crystal, space group, case, method, remark, result
Fe3Co4Ga, P4/mmm, (100) surface, r²SCAN, "on the FeCo side of (100), next to Co and Fe", r2SCAN H2O* dissociation barrier 0.49 eV; TS energy for H2O bond scission calculated with the r2SCAN meta-GGA -0.01 eV; r2SCAN dissociative adsorption energy of H2O (adjacent fragments) -1.56 eV
Ga16MoSi15O48, P312, -, r²SCAN, -, atomic volume 11.6 Å3/atom